Calculated properties

When the reaction O-La(iPrCp)2* + O3 → O-La(iPrCp)(iPrCpO3)* (oxidant's insertion; following O-H* + La(iPrCp)3 → O-La(iPrCp)2* + iPrCpH; the grafted La is bonded to two O and two OH of the surface) on α-cristobalite SiO2(101) with 4.9 single silanols per nm² (1.63 nm² cell) is calculated with transition-state theory on RPBE//r2SCAN+rVV10 (remark: not checked against measurements; a barrierless path may exist; a higher saddle may lie on the way; one determinant describes ozone poorly; the reference surface relaxed to a lower form), the log10 of the number of barrier crossings per second per free site from the gas at 1 Torr, 100 °C is -7.4, the log10 of the number of barrier crossings per second per free site from the gas at 1 Torr, 200 °C is -5.6, the log10 of the number of barrier crossings per second per free site from the gas at 1 Torr, 300 °C is -4.4 and the log10 of the number of barrier crossings per second per free site from the gas at 1 Torr, 400 °C is -3.5.